First-principles data

At the RPBE + harmonic transition-state theory on rescaled rev-vdW-DF2 geometries and vibrations level, inward diffusive transport of O at the mixed Si–Ti termination of TiSi(210) (axes b < c < a, the most weakly bound atom of an adsorbed layer of 10.3 O atoms/nm² (10 per cell), with the others left on the surface, from its most stable site on the surface to that up to 2.15 Å deep) (remark: not checked against measurements) shows a log10 of the rate constant in s⁻¹ (200 °C) of 6.0, a log10 of the rate constant in s⁻¹ (300 °C) of 7.3 and a log10 of the rate constant in s⁻¹ (400 °C) of 8.1.